First-principles data

Within DFT-HSE06, P_Se (site 1 of 2) in Ag2Ga2Se3Te (C2, no. 5) (1/12 substitution) (remark: doubtful: a missing or small moment may come from starting with too little spin, or none) is found to have a substitutional energy of 1.85 eV.

Within DFT (LDA), Hf_Nb in A15 Nb3Rh (1/24 substitution) (remark: doubtful: it includes the strain energy of another functional's geometry) is found to have a substitutional energy of -0.33 eV.

Within r2SCAN+rVV10, In_Al (site 1 of 3) in Al3B3P4As2 (Cm, no. 8) (1/6 substitution) is found to have a substitutional energy of 1.33 eV.

P substituting for S in AgInGeS4 (I-4) (1 in 20) was studied in DFT-r2SCAN, where its substitutional energy equals 1.81 eV.

Sn_Fe in Fe2Al3Si (Fd-3m, no. 227) (1/8 substitution) was studied in optB88-vdW (remark: doubtful: it includes the strain energy of another functional's geometry), where its substitutional energy equals 3.80 eV.

Pd_Nb in WC-type niobium nitride (P-6m2, no. 187) (1/18 substitution) was studied in SOGGA (remark: doubtful: it includes the strain energy of another functional's geometry), where its substitutional energy equals 4.00 eV.

Within DFT-HSE06, Ge_P (site 2 of 2) in Al7P4As3 (R3, no. 146) (1/12 substitution) (remark: doubtful: it includes the strain energy of another functional's geometry) is found to have a substitutional energy of 2.88 eV.

Within DFT-HSE06, Ag_Pt in PtNi2Cu5 (Pbam, no. 55) (1/4 substitution) is found to have a substitutional energy of 0.93 eV.